DFT results

## AlCl* on Al/Rh-terminated RhAl(110), 1.01 nm² of surface per periodic cell
RPBE//rev-vdW-DF2 results
remark: not checked against measurements
average adsorption energy per adsorbate at a coverage of 7.9 nm⁻² (negative if bound): -2.26 eV
average adsorption energy per adsorbate at a coverage of 8.9 nm⁻² (negative if bound): -2.09 eV

## glassy InGaZnO₄, reaction Ga-O + H2 → Ga-H + H-O of one molecule with one Ga-O bond, one site selected for a low-lying product, d(Ga–O) = 1.84 Å, attacked Ga with 4 O neighbors, leaving O with 2 Ga and 1 Zn, ∠ at O = 89° and 96° from this bond
r2SCAN on r2SCAN+rVV10 geometries results
remark: the same calculation in r2SCAN+rVV10 missed its lab check on reaction energies; a learned potential made the glass; other bonds change too; the search is unsure in glasses with a metal; reducing the cations instead may be far more favourable
energy of the product minus that of the free molecule plus the empty glass: -0.04 eV

## dissociation of SeOF into SeO and F in the gas phase
CCSD(T)//ωB97X-D3(BJ) results
remark: not checked against measurements
dissociation energy at 0 K: 3.41 eV

## P42/nmc tetragonal ZrO₂ containing 6.25% titanium on the metal sites, epitaxially strained to the (001) plane of the polar phase at -1% biaxial strain, in its own lowest-energy orientation, single Zr₃₀Ti₂O₆₄ SQS
r2SCAN+rVV10 results
remark: not checked against measurements
smallest pseudocubic lattice constant: 4.990 angstrom
length of the middle pseudocubic axis: 5.095 angstrom
longest cell edge in the pseudocubic setting: 5.212 angstrom